Computed values

Formula & Case & Method & Remark & ¹⁷O C_Q [MHz] & EFG tensor asymmetry \\
\hline
InGaZnO4 with an amorphous structure & O atom (bonded to 2 In, 1 Ga and 1 Zn; 3.80 Å from the defect) at interstitial H (charge -1; as H on metal; nearest metals Zn at 1.7 Å, Zn at 1.8 Å, In at 2.2 Å, Zn at 2.5 Å and In at 3.2 Å) & r²SCAN & such values missed their lab check; a learned potential made the glass; usually not the lowest form at this charge & -1.49 & 0.61 \\